First-principles data

DFT (PBE) gives cubic Al4PN3 in P-43m, No. 215 (remark: doubtful: it includes the strain energy of another functional's geometry) an energy relative to the composition-weighted average of AlN and AlP in their F-43m forms of 270.8 meV per atom.